Computed values

Calculations on As on Si's site with added H near the interface of SiO2 on Si0.75Ge0.25(001) strained to Si (3.5 Å into the Si0.75Ge0.25 from interface 1) with DFT-r2SCAN (remark: one site in one model; one charge is only metastable; the passivant doesn't stay bonded at the defect; its depth differs with its charge; the same calculation in HSE06 missed its lab check) yield an ε(+1/0) − E_VBM, Si0.75Ge0.25 of -0.27 eV.